DFT results

Ni substituting for W at the Σ7 (321)[-111] symmetric tilt grain boundary in bcc W, 0.38 nm² of boundary per Ni atom, tensile test along the boundary normal at T = 0 K, in-plane lattice constants held fixed, 60-site bicrystal, shortest in-plane dimension 5.5 Å, boundary separation 13 Å, zero strain at the length of the solute-free bicrystal / DFT-r2SCAN / distance between the Ni-W neighbours that the load stretches most (at 0% strain): 2.80 Å / largest inscribed sphere radius at 0% strain, with atoms treated as points: 2.0 angstrom